Formula; Symmetry; Functional; Result
LiAlAs₂O₇; C2, monoclinic; DFT-r2SCAN; "elastic constant (C44) 45.4 GPa; elastic constant (C55) 75.8 GPa; elastic constant (C66) 47.0 GPa; elastic constant (C15) -9.0 GPa; elastic constant (C25) 2.6 GPa; elastic constant (C35) 8.6 GPa"
cervantite (SbO₂); -; DFT-r2SCAN; "elastic constant (C11) 211 GPa; elastic constant (C12) 71.8 GPa; elastic constant (C13) 37.9 GPa; elastic constant (C22) 178 GPa; elastic constant (C23) 59.9 GPa; elastic constant (C33) 233 GPa"
Cu₂InBS₄; I4̄, tetragonal; DFT-r2SCAN; elastic constant (C16) -2.4 GPa
BaAlH5; Pna21; DFT-r2SCAN; "elastic constant (C11) 60.3 GPa; elastic constant (C12) 25.2 GPa; elastic constant (C13) 29.0 GPa; elastic constant (C22) 72.9 GPa; elastic constant (C23) 23.2 GPa; elastic constant (C33) 69.6 GPa"
γ-Cd(OH)₂; -; DFT-r2SCAN; "elastic constant (C11) 86.7 GPa; elastic constant (C12) 54.6 GPa; elastic constant (C13) 55.8 GPa; elastic constant (C22) 93.7 GPa; elastic constant (C23) 44.6 GPa; elastic constant (C33) 85.7 GPa"
Cd₄SeS₃; R3m, rhombohedral; r2SCAN+rVV10 and r2SCAN; "elastic constant (C11) 87.1 GPa; elastic constant (C12) 49.8 GPa; elastic constant (C13) 44.8 GPa; elastic constant (C33) 92.8 GPa; elastic constant (C44) 13.2 GPa; elastic constant (C14) 7.2 GPa"
Na₃P₃O₆N₃H₃·H₂O; C2, monoclinic; DFT-r2SCAN; "elastic constant (C44) 22.1 GPa; elastic constant (C55) 18.9 GPa; elastic constant (C66) 18.7 GPa; elastic constant (C15) -3.0 GPa; elastic constant (C25) 3.5 GPa; elastic constant (C35) 4.8 GPa"
ZnS; P6₃mc, hexagonal; DFT-r2SCAN; "elastic constant (C11) 130 GPa; elastic constant (C12) 60.5 GPa; elastic constant (C13) 45.4 GPa; elastic constant (C33) 146 GPa; elastic constant (C44) 30.9 GPa"
NbOCl₃; P4̄2₁m, tetragonal; r2SCAN+rVV10 and r2SCAN; "elastic constant (C11) 19.5 GPa; elastic constant (C12) 11.4 GPa; elastic constant (C13) 8.2 GPa; elastic constant (C33) 87.3 GPa; elastic constant (C44) 12.6 GPa; elastic constant (C66) 11.6 GPa"
ScIn(AsO4)2; I-4m2; DFT-r2SCAN; "elastic constant (C11) 255 GPa; elastic constant (C12) 59.5 GPa; elastic constant (C13) 119 GPa; elastic constant (C33) 369 GPa; elastic constant (C44) 75.9 GPa; elastic constant (C66) 31.1 GPa"
BaLa₄Si₃O₁₃; P6₃, hexagonal; DFT-r2SCAN; "elastic constant (C11) 193 GPa; elastic constant (C12) 85.7 GPa; elastic constant (C13) 82.1 GPa; elastic constant (C33) 206 GPa; elastic constant (C44) 50.6 GPa"
Mg4MnTe4Se; I-4; r2SCAN+rVV10 and HSE06; "elastic constant (C11) 56.3 GPa; elastic constant (C12) 32.3 GPa; elastic constant (C13) 36.4 GPa; elastic constant (C33) 52.4 GPa; elastic constant (C44) 19.3 GPa; elastic constant (C66) 15.3 GPa"
ZrW₂O₈; Pmn2₁, orthorhombic; DFT-r2SCAN; "elastic constant (C44) 42.9 GPa; elastic constant (C55) 12.8 GPa; elastic constant (C66) 31.6 GPa"
BaTe3; P-421m; r2SCAN+rVV10 and r2SCAN; "elastic constant (C11) 47.7 GPa; elastic constant (C12) 28.2 GPa; elastic constant (C13) 16.5 GPa; elastic constant (C33) 48.8 GPa; elastic constant (C44) 24.5 GPa; elastic constant (C66) 31.1 GPa"
Al₂Se₂S; Imm2, orthorhombic; r2SCAN+rVV10 and r2SCAN; "elastic constant (C44) 28.3 GPa; elastic constant (C55) 29.6 GPa; elastic constant (C66) 10.8 GPa"
Th₃P₄; I4̄3d, cubic; DFT-r2SCAN; "elastic constant (C11) 195 GPa; elastic constant (C12) 68.6 GPa; elastic constant (C44) 58.4 GPa"
YTiO₃; Cc, monoclinic; r2SCAN+U and HSE06; "elastic constant (C11) 218 GPa; elastic constant (C12) 86.4 GPa; elastic constant (C13) 127 GPa; elastic constant (C22) 192 GPa; elastic constant (C23) 118 GPa; elastic constant (C33) 285 GPa"
SrCaMnGaO₅; C2, monoclinic; r2SCAN+U and HSE06; "elastic constant (C11) 204 GPa; elastic constant (C12) 90.2 GPa; elastic constant (C13) 102 GPa; elastic constant (C22) 231 GPa; elastic constant (C23) 76.4 GPa; elastic constant (C33) 217 GPa"
SrCaNiWO₆; Pc, monoclinic; r2SCAN+U and HSE06; "elastic constant (C11) 255 GPa; elastic constant (C12) 108 GPa; elastic constant (C13) 113 GPa; elastic constant (C22) 240 GPa; elastic constant (C23) 106 GPa; elastic constant (C33) 254 GPa"
Ru₂As₃P; Pm, monoclinic; DFT-r2SCAN; "elastic constant (C11) 344 GPa; elastic constant (C12) 112 GPa; elastic constant (C13) 106 GPa; elastic constant (C22) 280 GPa; elastic constant (C23) 43.3 GPa; elastic constant (C33) 416 GPa"
BaS₃O₉; P2₁, monoclinic; DFT-r2SCAN; elastic constant (C46) 2.9 GPa
BaCaAuSb; F4̄3m, cubic; r2SCAN+rVV10 and r2SCAN; "elastic constant (C11) 84.2 GPa; elastic constant (C12) 21.8 GPa; elastic constant (C44) 7.9 GPa"
BaAg₂SiSe₂S₂; C2, monoclinic; r2SCAN+rVV10 and r2SCAN; "elastic constant (C11) 89.2 GPa; elastic constant (C12) 29.7 GPa; elastic constant (C13) 36.7 GPa; elastic constant (C22) 57.2 GPa; elastic constant (C23) 32.6 GPa; elastic constant (C33) 88.6 GPa"
AgPdF₆; Cc, monoclinic; r2SCAN and HSE06; elastic constant (C46) -5.7 GPa